K2CaCdBiSb in No. 24 by DFT-PBEsol -> cell parameter a 7.009 Å, b 7.013 Å, c 16.81 Å, ρ_calc 4.512 g/cm³, mean nearest-neighbor separation 3.245 Å
Zr4InGeN2 in No. 187 by vdW-DF3-opt2 -> ΔHf -1.3 eV/atom
α-CdSO4 in Pmn21 by DFT (LDA) -> computed energy band gap 3.5 eV
MgHfIr2 in No. 225 by optB88-vdW -> computed energy band gap 0.0 eV
ZrHfS3Se in No. 156 by SCAN+rVV10 -> mean atomic volume 23 Å³ per atom
Ge4Si3C in No. 6, (100)-plane biaxial strain: -2.4% by DFT-HSE06 -> mean atomic volume 18 Å³ per atom
MgZr2Al in No. 123 by optPBE-vdW -> computed energy band gap 0.0 eV
CrSnO2 in No. 194, +1.5% (11-20) biaxial strain, out-of-plane dimension fixed by DFT-r2SCAN -> softest optical mode frequency at q = 0 (negative if unstable) 43.50 cm⁻¹
CaCu in No. 166 by rSCAN -> mean atomic volume 27 Å³ per atom
MgHgO2 in No. 166 by SG4 (remark: doubtful) -> electron effective mass m* 0.42 mₑ
NbRuRhAl in I-4m2, on the lattice of NbRuNiAl by DFT-HSE06 -> softest optical mode frequency at q = 0 (negative if unstable) 166.8 cm⁻¹
V4AuAlC2 in No. 187 by DFT-PBEsol -> ΔHf -0.5 eV/atom
Mg2Mn2S3Se in R3m by DFT-r2SCAN (remark: not the ground state; without LO-TO splitting) -> maximum zone-center phonon frequency (no LO-TO splitting) 381 cm⁻¹
BaPt4Cd in No. 216, +2% (001) biaxial strain, out-of-plane dimension fixed by DFT-PBEsol (remark: without LO-TO splitting) -> maximum zone-center phonon frequency (no LO-TO splitting) 185 cm⁻¹
arsenic selenide in No. 164, under 2 GPa by LDA+SOC -> computed energy band gap 0.3 eV [expt.: As2Se3 (amorphous) at ambient pressure: optical gap 1.8 eV (300 K, optical absorption)]
GaIn4As4N in Imm2 by DFT-r2SCAN -> electronic DOS in a window of about ±0.4 eV centered on the Fermi energy 0.058 states/eV per atom, maximum phonon frequency at Γ (simulation cell) 493.9 cm⁻¹
Zr4In2BN in No. 164 by DFT-PBEsol -> electronic DOS in a window of about ±0.2 eV centered on the Fermi energy 0.427 states/eV per atom, Hill-averaged shear modulus GH 75.08 GPa, VRH-averaged elastic modulus E 186.7 GPa, elastic stiffness constant C11 224.6 GPa, elastic stiffness constant C12 81.05 GPa, elastic stiffness constant C13 65.35 GPa
NbSnS2Se2 in No. 187 by r2SCAN+D3(BJ) -> electronic DOS in a window of about ±0.2 eV centered on the Fermi energy 0.607 states/eV per atom
RbLi2CuSe2 in No. 107 by DFT-r2SCAN -> reciprocal of the direction-averaged inverse hole effective mass 0.992 mₑ, median of the optical transition energies 5.968 eV
BaMgAg2Al in No. 119 by N12 -> computed energy band gap 0.0 eV
IrPd3 in I4/mmm by DFT-PBEsol -> mean atomic volume 14 Å³ per atom
Ga2Al2P3Sb in No. 5, under 6 GPa by DFT-HSE06 -> mean atomic volume 21 Å³ per atom
In3Al2P2As3 in R3m, +0.5% biaxial strain in the (0001) plane by EV93 -> computed energy band gap 1.0 eV
BaPtO3 in P63mc by DFT-PBEsol -> mean atomic volume 15 Å³ per atom
In3Al3Sb2As4 in P3m1, at 2 GPa by DFT-r2SCAN -> softest optical mode frequency at q = 0 (negative if unstable) 30.12 cm⁻¹
Rh3Al2In in No. 123 by DFT-r2SCAN -> electron-phonon resistivity at 300 K 6 μΩ-cm
ZnHgTe2 in P3m1 by DFT-r2SCAN (remark: without LO-TO splitting) -> maximum zone-center phonon frequency (no LO-TO splitting) 169 cm⁻¹
CaPtPb2O6 in No. 65 by mBEEF (remark: doubtful) -> electronic DOS in a window of about ±0.2 eV centered on the Fermi energy 0.193 states/eV per atom
MgPb3S2Se2 in R-3m by r2SCAN+SOC -> computed energy band gap 0.1 eV
TiNbP2 in No. 160, same cell size and shape as ScNbP2 by SCAN -> computed energy band gap 0.0 eV
CdIn2SnO6 in No. 146, -1.5% strain applied along the [1-100] axis by DFT-PBEsol -> computed energy band gap 0.9 eV
La2AgNiSb2 in No. 187 by DFT-r2SCAN -> mean atomic volume 26 Å³ per atom